Calculated properties

compound, space group, case, theory, median free path (heat carriers) [nm], median speed (heat carriers) [km/s], median lifetime (heat carriers) [ps]
Rb₄La₃CeSe₈, "R3̄m, rhombohedral", at T = 600 K, r2SCAN+rVV10, 8.7, 1.8, 4.4